Simulation summary

ScPtSn, (110)-oriented film, roughly 9 angstroms thick by LDA -> electron work function 4.1 eV
LaTaN2O (No. 69) by MS1 (remark: doubtful) -> mh* (harmonic average over directions) 0.307 m_e
MgAu2F8 (No. 12), 2D form, 1L by HISS+SOC -> ionization energy 10.2 eV
Ti5Zn2Al (I4/mmm), (100) surface, 9.9 Å film by BEEF-vdW (remark: doubtful: it includes the strain energy of another functional's geometry) -> specific surface energy 1.8 J m-2
CuAl2-type AgIn2, cobalt dopant on a silver site, 1 out of 8 by r²SCAN (remark: doubtful: the k-mesh, or the interpolation on it, may be too coarse) -> unit-cell parameter a 6.810 Å, c lattice constant 5.654 Å
MgPt2Ga (No. 194), neutral carbon interstitial defect, relative to the pure elements, supercell of 32 atoms by OFR2 (remark: doubtful: it includes the strain energy of another functional's geometry) -> energy of formation 2.5 eV
Ba2LaTaO6 (No. 12) by r2SCAN0 -> calculated largest gap near EF 6.196 eV, calculated energy separation between the highest filled and lowest empty states 6.196 eV
BaZnOS (Cmc21) by PBEsol -> calculated Eg 2.3 eV; vs measured: BaZnOS (orthorhombic): band gap = 3.9 eV
Al2BAs3 (010) (No. 44), thickness t = 11.4 Å by HSE12 -> calculated Eg 1.5 eV
HfCoSn (No. 190), neutral tin-on-cobalt antisite (10-fold site), relative to the pure elements, supercell of 36 atoms by MS-PBEl (remark: doubtful: it includes the strain energy of another functional's geometry) -> energy of formation 1.8 eV
SnSi4 (C2/m), Bi substituting for Sn, 16.7% Bi by WC -> calculated energy separation between the highest filled and lowest empty states 0.000 eV
IrRh3 (No. 139), gold dopant on a rhodium site (site 1 of 2), 1 out of 24 by r²SCAN -> unit-cell parameter a 3.819 Å, c lattice constant 7.642 Å, mean distance between the dopant and its 12 nearest neighbours 2.742 Å, atomic volume change ΔΩ/Ω0 0.765 %